Relaxed structures from a DFT study of these cases:
- C on O's site with added H near the interface of amorphous SiO2 on amorphous InGaZnO4
- C on O's site near the interface of amorphous SiO2 on amorphous InGaZnO4

They can include metastable forms and reference structures, such as a clean host or a free molecule. Learned potentials proposed many of the starting structures, and made any amorphous part.

A periodic cell (CGa20HIn20O149Si35Zn20, charge +4, net moment 1 μB), relaxed in HSE06:
246
Lattice="11 0 0 0 11 0 0 0 26.3236" pbc="T T T"
Si 9.316 10.074 0.044
O 6.915 4.527 0.057
O 7.631 9.989 0.223
O 4.594 10.318 0.218
O 9.842 0.525 0.338
Zn 8.878 2.083 0.282
O 6.704 1.895 0.409
Zn 0.515 5.819 0.361
O 4.644 3.79 0.516
O 1.61 7.484 0.529
Ga 6.217 0.144 0.641
O 2.045 2.482 0.585
O 1.966 10.372 0.752
In 5.448 5.801 0.924
O 9.641 6.007 0.973
O 6.766 7.406 1.073
O 10.041 9.063 1.114
Zn 2.981 3.877 1.738
In 8.737 7.587 1.809
Ga 0.897 8.834 1.777
O 9.132 3.213 1.862
In 1.773 1.035 2.044
O 1.068 4.771 2.054
O 5.951 10.902 2.44
Zn 4.431 9.537 2.479
O 4.249 5.486 2.635
Ga 10.658 3.695 2.68
O 2.597 8.56 2.846
Zn 7.753 2.559 2.928
O 10.899 7.618 3.1
O 0.609 10.389 3.052
O 3.112 2.575 3.2
O 5.949 2.97 3.204
O 3.379 0.006 3.304
O 0.504 2.191 3.359
O 8.117 8.658 3.503
Zn 0.749 5.977 3.602
Zn 3.607 7.078 3.596
Zn 7.4 10.436 3.665
In 4.908 1.316 3.848
Ga 5.408 4.598 3.807
O 6.899 5.671 3.767
O 8.435 1.066 3.985
Ga 2.092 9.964 4.108
O 5.045 8.36 4.164
O 10.21 4.655 4.297
In 10.467 0.717 4.467
Zn 6.774 7.507 4.452
Ga 2.251 2.316 4.821
O 2.316 6.168 4.829
In 9.83 8.275 4.759
O 6.203 0.125 5.184
In 8.312 5.05 5.194
O 1.538 0.65 5.285
O 4.654 4.795 5.528
O 3.995 2.082 5.652
O 7.136 3.407 5.7
O 8.386 7.047 5.728
O 1.997 9.113 5.704
O 9.912 10.083 5.655
Zn 5.203 9.493 5.788
O 1.617 3.664 5.947
In 7.763 1.403 6.114
O 9.917 1.985 6.128
Zn 10.678 3.759 6.078
Ga 1.787 7.398 6.116
O 0.004 7.156 6.185
Ga 2.946 4.897 6.284
Ga 5.554 3.641 6.693
O 5.941 8.126 7.074
O 3.997 10.292 7.088
In 1.558 10.642 7.136
Ga 4.221 1.1 7.212
O 9.215 4.877 7.25
O 2.88 6.522 7.381
O 5.8 1.959 7.524
Ga 9.748 6.7 7.463
Zn 9.569 10.06 7.561
Zn 5.042 6.609 7.829
O 7.576 10.658 7.771
O 3.586 3.983 7.93
O 6.153 4.926 7.999
O 2.597 1.247 8.123
Ga 7.261 8.818 8.091
Zn 10.193 1.827 8.164
O 8.287 2.241 8.197
O 9.021 8.252 8.174
O 10.945 0.089 8.326
Ga 7.786 4.017 8.567
O 1.898 9.108 8.624
Ga 2.233 2.928 8.678
O 0.431 3.29 8.822
O 0.139 6.251 8.798
Ga 6.804 1.064 9.002
In 3.906 9.717 9.133
In 1.969 7.136 9.276
O 5 0.437 9.529
O 4.284 7.601 9.506
Zn 4.859 3.764 9.627
Ga 10.635 4.737 9.698
O 6.601 3.102 9.875
O 6.96 8.653 9.941
O 8.778 4.826 9.956
Zn 1.046 9.74 10.347
O 3.165 2.99 10.363
O 7.708 0.522 10.52
Ga 5.6 7.83 10.814
In 8.47 9.681 11.041
O 2.901 10.186 11
O 10.423 10.352 11.036
In 3.738 1.078 11.224
H 4.071 5.803 11.224
O 1.467 7.852 11.161
O 6.11 6.077 11.331
O 0.423 4.835 11.371
Ga 8.017 5.574 11.53
In 7.577 2.323 11.565
O 9.662 2.304 11.61
Zn 1.835 3.546 11.726
C 4.944 5.457 11.789
O 9.014 7.037 11.833
Ga 10.711 0.876 12.074
O 1.409 1.639 12.123
O 5.613 1.837 12.142
O 4.934 8.624 12.271
In 0.324 6.737 12.511
O 7.841 4.159 12.685
Zn 10.14 3.767 12.758
In 2.907 8.831 12.936
O 7.762 9.489 12.949
O 4.785 5.361 13.089
O 3.672 0.91 13.392
O 2.436 6.667 13.358
O 2.551 3.986 13.49
Zn 8.659 7.848 13.612
O 10.084 10.993 13.63
Si 5.222 1.336 13.66
O 10.551 8.285 13.746
O 10.267 5.423 13.775
Ga 5.931 9.162 13.773
Si 3.268 5.379 13.928
O 1.497 10.014 13.859
O 6.125 0.03 13.987
Zn 8.095 0.077 14.185
In 2.007 1.94 14.218
O 10.956 2.655 14.233
Si 10.975 9.757 14.285
O 8.341 2.018 14.446
O 6.894 7.733 14.538
O 5.391 2.517 14.689
In 6.999 3.69 14.664
O 4.233 9.085 14.696
Si 9.721 2.444 15.24
Si 9.94 5.416 15.361
O 3.641 5.493 15.474
O 6.534 5.316 15.641
O 8.851 6.585 15.648
O 9.235 3.963 15.711
Si 7.21 6.733 15.794
O 10.477 9.846 15.839
O 0.31 5.607 16.133
O 2.173 1.949 16.177
Si 4.181 9.587 16.26
O 10.053 1.404 16.399
O 5.534 10.449 16.459
O 8.063 10.761 16.531
O 2.884 10.46 16.6
Si 9.688 10.869 16.813
Si 3.805 5.02 17.035
O 4.562 3.609 17.058
O 6.793 7.436 17.163
Si 2.585 0.903 17.311
O 4.3 8.349 17.262
Si 6.663 0.103 17.381
O 6.429 1.706 17.479
O 2.312 4.942 17.659
Si 0.795 5.482 17.672
Si 5.077 2.452 18.045
O 4.704 5.981 17.978
Si 5.399 7.427 18.003
O 3.915 1.34 18.136
O 0.684 6.975 18.278
O 10.049 10.62 18.339
O 1.41 0.743 18.391
O 10.771 4.479 18.418
O 6.665 10.455 18.85
Si 0.021 0.636 19.177
O 10.2 2.021 19.229
O 5.859 8.004 19.445
O 5.441 3.098 19.476
O 2.665 8.092 19.631
Si 10.45 3.535 19.695
Si 1.211 7.393 19.74
Si 5.971 9.541 19.995
O 4.432 9.921 20.331
O 3.187 4.078 20.44
O 9.151 4.069 20.515
O 0.237 8.434 20.497
O 0.285 0.068 20.645
O 1.345 6.029 20.579
O 0.734 3.498 20.659
Si 4.754 3.867 20.707
O 5.361 5.355 20.933
Si 3.39 8.82 20.886
Si 1.815 4.586 21.092
Si 0.68 9.711 21.407
O 6.769 9.72 21.369
O 2.259 9.597 21.733
O 4.06 7.64 21.782
O 4.941 2.998 22.053
Si 8.823 3.972 22.092
Si 5.038 6.406 22.116
O 7.539 3.058 22.399
O 6.448 7.032 22.542
O 1.935 4.728 22.692
O 10.162 3.442 22.825
O 8.556 5.431 22.764
O 8.902 8.054 22.765
O 10.923 9.722 22.815
Si 6.824 10.4 22.843
O 6.14 0.856 22.883
Si 6.151 2.452 22.958
Si 7.914 6.853 23.134
O 8.415 10.628 23.11
O 4.389 5.55 23.362
Si 9.467 9.443 23.386
Si 2.955 4.999 23.89
O 6.14 9.507 23.993
Si 10.549 3.45 24.383
O 5.869 2.925 24.494
O 0.69 2.34 24.654
O 2.994 3.591 24.711
O 2.412 6.218 24.845
O 7.72 6.834 24.767
O 9.614 9.313 24.985
O 2.897 0.836 25.066
O 9.092 3.183 25.105
O 10.868 4.912 25.051
O 2.845 9.019 25.05
Si 2.179 2.304 25.29
In 6.356 8.329 25.569
In 8.737 5.215 25.652
Si 2.816 7.527 25.716
Si 3.069 10.419 25.86
Si 5.962 3.229 26.062
O 4.376 7.292 26.205

A periodic cell (CGa20HIn20O149Si35Zn20, charge +3), relaxed in HSE06:
246
Lattice="11 0 0 0 11 0 0 0 26.3236" pbc="T T T"
O 6.899 4.55 0.01
Si 9.333 10.089 0.034
O 4.701 10.321 0.052
O 7.649 10.011 0.207
O 9.862 0.544 0.292
Zn 8.903 2.107 0.335
O 6.74 1.915 0.449
Zn 0.496 5.829 0.395
O 4.653 3.779 0.539
O 1.586 7.51 0.517
Ga 6.241 0.167 0.647
O 2.074 2.502 0.622
O 2.089 10.416 0.785
In 5.433 5.817 0.899
O 9.615 6.053 0.918
O 6.723 7.442 1.079
O 10.052 9.088 1.113
Zn 2.97 3.895 1.801
In 8.719 7.611 1.783
Ga 0.889 8.813 1.82
O 9.118 3.281 1.869
In 1.804 1.042 2.089
O 1.054 4.792 2.079
O 5.928 10.863 2.422
O 4.228 5.479 2.603
Zn 4.452 9.491 2.578
Ga 10.659 3.696 2.704
O 2.599 8.544 2.854
Zn 7.765 2.606 2.957
O 5.932 2.933 3.139
O 10.882 7.605 3.091
O 0.636 10.379 3.054
O 0.458 2.16 3.315
O 3.097 2.559 3.264
O 3.403 10.978 3.381
O 8.127 8.676 3.457
Zn 3.572 7.041 3.626
Zn 7.441 10.444 3.616
Ga 5.435 4.579 3.731
O 6.931 5.633 3.684
Zn 0.722 5.976 3.678
O 8.462 1.077 3.943
In 4.931 1.298 3.871
Ga 2.09 9.933 4.132
O 5.04 8.313 4.164
O 10.221 4.63 4.333
Zn 6.785 7.484 4.378
In 10.488 0.728 4.49
In 9.824 8.241 4.773
Ga 2.347 2.29 4.939
O 2.281 6.195 4.851
O 6.243 0.096 5.146
In 8.307 5.069 5.22
O 1.528 0.672 5.328
O 4.671 4.733 5.418
O 7.17 3.366 5.602
O 8.317 7.069 5.628
O 9.866 10.083 5.598
O 4.088 2.038 5.718
O 1.92 9.105 5.718
Zn 5.231 9.495 5.759
O 1.653 3.657 6
In 7.773 1.377 6.051
Zn 10.688 3.749 6.118
O 9.86 1.978 6.2
Ga 2.999 4.936 6.214
O 0.028 7.095 6.182
Ga 1.818 7.411 6.275
Ga 5.583 3.614 6.621
O 6.019 8.201 7.027
O 3.976 10.308 7.018
In 1.657 10.635 7.184
Ga 4.345 1.088 7.345
O 9.237 4.901 7.252
O 3.093 6.515 7.28
O 5.97 1.955 7.502
Zn 9.707 10.039 7.516
Ga 9.919 6.66 7.59
Zn 5.105 6.656 7.721
O 7.71 10.656 7.699
O 3.702 3.917 7.818
O 6.251 4.993 7.786
Ga 7.375 8.794 8.033
O 9.119 8.25 8.085
O 2.671 1.277 8.169
Zn 10.18 1.849 8.243
O 0.008 0.124 8.313
O 8.301 2.333 8.501
Ga 2.269 2.989 8.627
Ga 7.787 4.146 8.618
O 1.925 8.921 8.584
O 0.466 3.315 8.836
Ga 6.954 0.901 8.918
O 0.201 6.302 8.899
In 3.883 9.618 9.028
O 5.094 0.388 9.309
O 4.572 7.693 9.448
Zn 4.783 4.066 9.502
In 2.338 6.644 9.635
Ga 10.735 4.776 9.766
O 7.156 8.666 9.907
O 8.869 4.935 9.982
O 6.534 3.7 10.053
Zn 1.04 9.559 10.226
O 3.211 3.058 10.325
O 7.677 0.498 10.563
Ga 5.734 8.023 10.8
O 2.918 10.365 10.803
In 3.883 1.167 10.963
O 10.459 10.328 10.961
In 8.544 9.636 11.126
In 7.555 2.439 11.379
O 0.418 4.835 11.49
O 1.664 8.129 11.536
O 9.618 2.347 11.575
Ga 8.134 5.594 11.575
Zn 1.889 3.551 11.724
O 6.005 6.267 11.675
Ga 10.666 0.895 11.933
O 8.866 7.187 11.865
O 5.626 1.835 12.044
O 1.326 1.663 12.076
H 4.046 6.638 12.094
O 4.991 8.874 12.195
C 4.927 6.04 12.328
O 7.856 4.186 12.693
In 0.548 6.784 12.672
Zn 10.196 3.765 12.777
In 2.937 9.431 12.785
O 7.777 9.507 13.032
O 3.681 0.751 13.196
O 4.798 5.184 13.221
O 10.014 0.053 13.534
Si 5.178 1.322 13.546
O 2.636 3.685 13.543
O 2.402 6.338 13.483
Zn 8.698 7.872 13.702
O 10.239 5.508 13.772
O 10.617 8.386 13.777
Ga 5.929 9.22 13.779
O 6.111 0.083 14
O 1.444 10.353 13.965
Zn 8.074 0.159 14.13
In 1.899 1.658 14.146
Si 3.17 5.095 14.08
O 10.922 2.68 14.288
Si 10.927 9.894 14.275
O 8.292 2.061 14.509
O 6.784 7.732 14.543
O 5.268 2.535 14.557
In 6.919 3.668 14.591
O 4.158 9.146 14.622
Si 9.673 2.511 15.277
Si 9.901 5.465 15.352
O 3.6 5.316 15.585
O 6.508 5.29 15.603
O 8.8 6.648 15.6
O 9.195 4.032 15.724
Si 7.145 6.721 15.77
O 10.423 9.969 15.822
O 2.249 1.828 16.092
O 0.256 5.634 16.164
Si 4.127 9.52 16.224
O 9.972 1.487 16.466
O 5.489 10.366 16.454
O 8.015 10.765 16.527
O 2.833 10.345 16.675
Si 9.621 10.94 16.831
O 4.27 8.214 17.136
O 4.502 3.529 17.174
Si 3.732 4.924 17.155
O 6.758 7.343 17.186
Si 2.555 0.834 17.297
Si 6.611 0.054 17.359
O 6.361 1.65 17.476
O 2.222 4.877 17.74
Si 0.724 5.473 17.705
Si 5.344 7.36 17.989
Si 5.027 2.351 18.116
O 4.635 5.918 18.055
O 3.865 1.239 18.178
O 1.332 0.777 18.337
O 0.661 6.974 18.296
O 9.984 10.649 18.353
O 10.673 4.5 18.454
O 6.639 10.414 18.828
Si 10.981 0.648 19.181
O 10.155 2.028 19.295
O 5.779 7.989 19.415
O 5.42 2.966 19.553
O 2.664 8.12 19.611
Si 10.391 3.551 19.739
Si 1.224 7.394 19.741
Si 5.955 9.514 19.981
O 3.163 3.983 20.447
O 4.435 9.922 20.364
O 0.241 8.414 20.511
O 0.304 0.051 20.627
O 9.107 4.088 20.581
O 1.413 6.03 20.567
O 0.692 3.531 20.675
Si 4.727 3.792 20.747
O 5.315 5.292 20.927
Si 3.392 8.81 20.89
Si 1.818 4.573 21.095
O 6.801 9.691 21.323
Si 0.684 9.7 21.408
O 2.261 9.578 21.743
O 4.058 7.608 21.759
O 4.913 2.968 22.117
Si 5.036 6.373 22.097
Si 8.806 3.962 22.164
O 7.517 3.047 22.45
O 6.473 6.982 22.446
O 1.951 4.728 22.69
O 8.912 8.026 22.773
O 10.922 9.715 22.809
Si 6.837 10.362 22.805
O 6.145 0.816 22.859
O 10.158 3.42 22.858
O 8.55 5.406 22.886
Si 6.137 2.408 22.997
O 8.423 10.606 23.083
Si 7.888 6.857 23.159
O 4.4 5.555 23.371
Si 9.47 9.423 23.387
Si 2.951 5.033 23.899
O 6.162 9.418 23.905
Si 10.56 3.455 24.418
O 5.85 2.845 24.535
O 0.71 2.357 24.69
O 2.987 3.647 24.75
O 2.394 6.281 24.797
O 7.645 6.874 24.776
O 2.83 9.062 25.042
O 9.625 9.31 24.981
O 2.928 0.885 25.065
O 9.103 3.194 25.136
O 10.882 4.926 25.057
Si 2.199 2.339 25.328
In 8.721 5.242 25.609
In 6.279 8.399 25.6
Si 2.787 7.569 25.704
Si 3.122 10.459 25.844
Si 5.969 3.224 26.089
O 4.342 7.312 26.196

A periodic cell (Ga20In20O150Si35Zn20), relaxed in r2SCAN:
245
Lattice="11 0 0 0 11 0 0 0 26.3236" pbc="T T T"
O 7.575 10.247 0.025
O 4.748 10.353 0.024
Si 9.222 10.094 0.152
O 9.927 0.558 0.411
O 6.697 1.928 0.418
Zn 8.75 2.104 0.445
O 1.88 7.395 0.441
Zn 0.575 5.832 0.509
O 2.037 2.293 0.633
O 4.579 3.7 0.586
O 2.056 10.254 0.64
Ga 6.197 0.215 0.842
In 5.468 5.848 0.966
O 9.691 6.09 0.951
O 6.457 7.793 1.291
O 9.692 9.164 1.351
In 0.794 0.735 1.482
Ga 1.622 8.65 1.849
O 9.115 3.298 1.909
Zn 2.953 3.595 1.903
In 8.555 7.506 1.878
O 1.152 4.671 2.018
Zn 5.34 8.914 2.589
O 6.237 10.685 2.598
Ga 10.731 3.636 2.685
O 4.424 5.665 2.694
O 3.3 8.784 2.779
O 0.555 7.499 2.884
O 0.895 10.179 3.005
O 0.506 2.006 3.086
Zn 7.875 2.628 3.204
O 5.997 2.777 3.189
O 3.538 0.675 3.647
O 7.078 5.313 3.73
Zn 1.001 5.789 3.727
O 3.394 3.5 3.777
Ga 5.282 4.4 3.813
Zn 3.804 7.118 3.845
O 8.476 8.438 3.786
Zn 7.889 10.286 3.905
O 8.686 1.048 4.022
Ga 2.557 10.196 3.959
In 5.486 1.055 4.199
In 10.564 8.616 4.324
O 10.495 4.467 4.365
O 5.418 8.135 4.446
Zn 7.093 7.141 4.486
In 10.707 0.906 4.709
Ga 2.869 2.197 4.945
O 2.48 6.216 4.912
In 8.487 4.688 5.253
O 1.696 0.85 5.45
O 2.07 9.128 5.357
O 6.673 10.816 5.444
O 7.269 3.041 5.7
O 5.021 4.909 5.662
O 10.095 10.12 5.653
O 10.968 7.126 5.822
O 4.501 1.993 5.951
Zn 5.483 9.273 6.028
O 8.061 6.577 6.132
Ga 1.757 7.524 6.244
Zn 0.076 3.732 6.284
Ga 3.25 5.049 6.319
O 10.092 1.988 6.395
O 2.029 3.556 6.367
In 8.055 1.21 6.482
Ga 5.685 3.434 6.765
O 4.152 10.252 6.996
O 9.615 4.711 7.149
In 2.088 10.588 7.101
Zn 6.441 6.381 7.244
Ga 9.836 6.586 7.229
O 2.752 6.459 7.397
Zn 10.412 9.609 7.518
Ga 4.702 0.849 7.648
O 6.117 8.221 7.575
O 6.235 1.851 7.8
O 1.337 8.711 7.826
O 4.067 4.01 7.939
O 6.59 4.666 8.027
O 9.279 8.162 8.085
O 7.941 10.735 8.199
O 2.98 1.302 8.348
Ga 7.64 8.929 8.297
O 0.43 0.044 8.373
Zn 10.513 1.716 8.384
Ga 2.482 3.104 8.352
O 8.665 2.201 8.723
O 0.179 6.255 8.669
O 0.683 3.276 8.923
Ga 7.958 3.872 8.967
In 1.925 7.24 9.187
Ga 7.134 1.079 9.391
O 5.308 0.258 9.555
Ga 10.795 4.774 9.626
O 4.067 7.359 9.558
Zn 5.062 4.064 9.708
O 8.918 5.155 9.924
Zn 1.02 9.962 10.021
O 7.292 8.419 10.131
In 5.066 9.197 10.108
O 6.722 3.106 10.259
O 3.319 3.178 10.317
O 2.955 10.074 10.507
In 3.476 1.084 10.55
O 3.926 6.403 10.632
Ga 8.2 6.731 10.696
O 5.211 5.787 10.77
O 10.475 10.715 10.866
O 1.444 8.164 11.038
O 7.602 0.539 11.152
O 0.603 5.023 11.322
In 8.684 9.742 11.342
O 9.535 7.718 11.491
O 9.692 2.671 11.629
Zn 2.082 3.716 11.659
Ga 10.701 1.144 11.983
In 7.657 2.457 12.044
O 1.461 1.795 12.115
O 4.977 8.421 12.21
O 7.407 6.278 12.313
In 0.374 7.002 12.377
O 4.005 0.405 12.478
Ga 5.624 6.609 12.545
In 2.818 9.263 12.623
Zn 10.572 3.999 12.718
O 5.747 2.527 12.961
O 4.454 5.388 13.35
O 7.701 9.302 13.292
O 9.928 0.051 13.415
O 2.228 6.93 13.445
Zn 8.667 7.593 13.444
Si 4.969 1.171 13.498
O 2.23 4.167 13.607
O 10.136 5.648 13.659
Ga 5.819 9.205 13.749
O 10.582 8.432 13.82
O 1.414 10.438 13.87
O 6.052 0.092 14.019
Si 2.93 5.595 13.975
Zn 8.016 0.113 14.122
In 1.855 1.838 14.232
O 8.213 2.083 14.193
O 10.837 2.692 14.203
Si 10.892 9.957 14.217
O 6.109 7.405 14.417
O 4.044 1.911 14.645
In 5.123 3.755 14.626
O 4.035 9.325 14.57
Si 9.481 2.591 15.087
Si 9.698 5.537 15.218
O 8.477 6.653 15.344
O 6.48 4.947 15.448
O 9.134 4.088 15.609
O 3.291 5.623 15.585
Si 6.826 6.488 15.562
O 10.392 10.142 15.776
O 10.952 5.852 16.175
Si 3.975 9.62 16.167
O 1.742 1.914 16.252
O 9.704 1.628 16.37
O 5.375 10.369 16.487
O 7.896 10.817 16.491
O 2.722 10.485 16.675
Si 9.512 0.071 16.751
O 4.315 3.699 16.918
O 6.487 7.123 17.005
O 4.066 8.271 17.046
Si 3.432 5.089 17.102
O 6.161 1.769 17.236
Si 6.492 0.168 17.282
Si 2.339 0.93 17.342
O 1.948 4.86 17.687
Si 0.465 5.54 17.669
Si 4.881 2.517 17.927
Si 5.149 7.405 17.873
O 3.69 1.464 18.105
O 4.328 6.011 18.085
O 9.863 10.75 18.282
O 0.558 6.999 18.359
O 1.277 0.736 18.543
O 10.437 4.568 18.453
O 6.521 10.664 18.814
Si 10.829 0.664 19.226
O 5.731 8.133 19.208
O 10.018 2.062 19.325
O 5.367 3.186 19.308
O 2.619 8.123 19.633
Si 10.278 3.594 19.741
Si 1.18 7.39 19.784
Si 5.902 9.618 19.891
O 4.382 9.97 20.346
O 3.153 4.019 20.365
O 0.664 3.536 20.551
Si 4.736 3.883 20.625
O 1.398 6.04 20.63
O 0.191 8.397 20.565
O 0.048 0.016 20.68
O 9.081 4.157 20.687
O 5.303 5.39 20.826
Si 3.356 8.85 20.894
Si 1.794 4.541 21.047
O 6.801 9.714 21.215
Si 0.599 9.707 21.444
O 2.202 9.646 21.703
O 4.081 7.666 21.755
O 4.999 2.983 21.935
Si 5.031 6.389 22.081
Si 8.817 3.991 22.28
O 7.535 3.06 22.534
O 6.478 6.916 22.511
O 1.923 4.54 22.644
Si 6.827 10.357 22.729
O 6.147 0.826 22.766
O 10.185 3.421 22.915
O 8.894 8.013 22.907
O 10.916 9.678 22.886
Si 6.115 2.417 22.968
O 8.555 5.407 23.058
O 8.411 10.582 23.069
O 4.359 5.449 23.239
Si 7.855 6.858 23.324
Si 9.456 9.426 23.489
Si 2.915 4.965 23.832
O 6.114 9.378 23.761
O 5.723 2.824 24.493
Si 10.584 3.403 24.493
O 2.364 6.318 24.546
O 0.722 2.263 24.691
O 2.955 3.634 24.772
O 7.607 6.925 24.931
O 2.99 9.028 24.923
O 2.949 0.838 25.002
O 10.953 4.849 25.14
O 9.665 9.4 25.081
O 9.129 3.109 25.2
Si 2.217 2.283 25.339
Si 2.935 7.495 25.508
In 6.194 8.542 25.593
In 8.747 5.188 25.731
Si 3.191 10.416 25.785
O 4.487 7.147 25.879
Si 5.872 3.21 26.076
O 6.817 4.55 26.24
